Computed values

Crystal  Space group  Case  Method  Remark  Result  expt.
TiFeSb  F-43m  -  BLYP  -  magnetic moment 0.32 μB/atom  -
YGe2TaO8  I-4, tetragonal  -  PBEsol  doubtful  hole mass (harmonic mean over directions) 1.520 m_e  -
Ag6AsNO8  P23, cubic  -  PBE  -  computed band gap 0.00 eV  -
RuSi  R-3m, rhombohedral  -  LDA  -  density of states within about 0.4 eV of the Fermi level 0.156 states/eV per atom  -
Li6ZnCl8  Fm-3m, cubic  neutral interstitial copper (Cu_i), 30-atom host supercell, chemical potentials taken from the elemental phases  MACE-MPA-0+D3(BJ) (machine-learned potential)  -  formation energy 1.72 eV  -
alpha-PbF2  -  (010) face, 7.7-Å-thick slab  PBEsol  -  electron affinity 2.26 eV  -
LaPd2In  P63/mmc  (10-10) surface, 12.0 Å film  PBE  doubtful: it includes the strain energy of another functional's geometry  surface energy 1.23 J/m2  -
Zn3CdCl8  R-3m, rhombohedral  -  rev-vdW-DF2  without LO-TO splitting  highest zone-center phonon 258 cm-1  -
Cs2PbSnCl6  P4/mmm, tetragonal  -  PBE  -  formation energy -1.55 eV/atom  -
LiInO2  R-3m  (11-20) surface, 4.8 Å film  r2SCAN  doubtful: it includes the strain energy of another functional's geometry  surface energy 1.63 J/m2  -
Ti3O5  Cmcm  (001) surface, 9.9 Å film  PBEsol  -  work function 3.18 eV  -
alpha-Ga  -  neutral gallium interstitial (Ga_i), 32-atom host supercell, chemical potentials taken from the elemental phases  optB88-vdW  doubtful: it includes the strain energy of another functional's geometry  formation energy 1.22 eV  -
In2AlSbAs2  P3m1, trigonal  (11-20) face, 4.4-Å-thick slab  PBE  -  electron affinity 3.66 eV  -
HgTe  F-43m, cubic  -  PBEsol  -  density 7.875 g/cm³; mean distance to the nearest neighbour 2.822 Å; mean distance from Hg to its 4 nearest neighbours 2.822 Å  density 8.0855 g/cm³ (coloradoite, X-ray)
RuPtPd4Bi6  R-3, rhombohedral  -  PBEsol  -  density 12.49 g/cm³; mean distance to the nearest neighbour 2.757 Å; lattice constant a 7.376 Å; lattice constant c 16.73 Å; mean distance from Pt to its 8 nearest neighbours 2.841 Å; mean distance from Ru to its 8 nearest neighbours 2.785 Å  -
Sr6AlGaN6  P-6, hexagonal  silicon-on-nitrogen substitution (Si_N) (next to 1 Ga), substitution level 1/12  r2SCAN  -  net spin moment of the cell 1 μB; largest spin moment on one atom 0.198 μB  -
Zn4Te2SeS  P-42m, tetragonal  -  PBE  -  bulk modulus 52 GPa  -
FeCl2  R-3m, rhombohedral  -  PW91  -  density of states within about 0.2 eV of the Fermi level 0.755 states/eV per atom; mean Fermi velocity 1.651 10⁵ m/s; spin polarisation near the Fermi level -100 %; largest spin moment on one atom 3.428 μB  ordered moment 4.4 μB (hexagonal, for Fe, neutron diffraction)
Li2Se  Immm, orthorhombic  neutral vacant selenium site (Va_Se), Li-rich chemical potentials, 24 atoms per supercell, biaxial ε_∥ = +0.5% in (110)  PBE  -  formation energy 0.69 eV  -
BeZn2S3  P3m1  -  r2SCAN  -  volume 17.8 Å³/atom  -
Hf6NbVN8  P2/m, monoclinic  -  MACE-MPA-0 (machine-learned potential)  -  bulk modulus 262 GPa  -
chalcopyrite LiInSe2  I-42d  (110) surface, 4.2 Å film  revTPSS  -  ionization potential 6.02 eV  -
Al5GaN6  P31m, trigonal  -  r2SCAN  -  hole mass (harmonic mean over directions) 0.704 m_e  -
BN  P-6m2, hexagonal  isolated sheet, 2-layer  LDA  doubtful  electron affinity 1.82 eV  BN (cubic, F-43m): electron affinity -0.3 eV